Computed values

low-density a-InGaZnO₄ (ρ = 5.53 g/cm³), O atom (bonded to 1 In, 1 Ga and 2 Zn; 3.92 Å from the defect) at an O vacancy holding one H (charge +1; as H on metal; the missing O was bonded to 3 Ga and 1 Zn; nearest metals Ga at 2.1 Å, Zn at 2.2 Å, Ga at 2.4 Å, Ga at 2.5 Å and Ga at 3.1 Å); r²SCAN (remark: not checked against measurements; a learned potential made the glass; the structure isn't a minimum in HSE06; without the cell's charged background, about 0.2 eV higher per unit of positive charge; with the core hole its sign may differ); initial-state ΔBE(O 1s) vs. the O mean in the defect-free film: 0.48 eV; initial-state ΔBE(O 1s) vs. the same atom without the defect: 0.40 eV